Simulation summary

Calculations on Ru6Ge2Si (P-6) (+1% biaxial strain in the (0001) plane) with DFT-LDA yield a volume of 13.9 A^3/atom.
Calculations on ZnBaAsF (P4/nmm) with GGA-PBEsol yield a volume of 20.7 A^3/atom.